Computed values

r2SCAN gives ZrCu₅ (F4̄3m) a bulk resistivity at room temperature of 34 uOhm cm.